Calculated properties

When monoclinic DyNiPt3Al5 in Cm is calculated with r²SCAN, the density is 9.92 g/cm3, the formation energy ΔE_cp relative to the most competing phases is 157 meV per atom and the N(E_F) is 0.15 per eV per atom.

When Ag–0.14% Sn with a grain size of 25 nm and Σ5(310) grain boundaries is calculated with PBE segregation energy in McLean's isotherm, the solute concentration in the grain interior is 0.100 at%.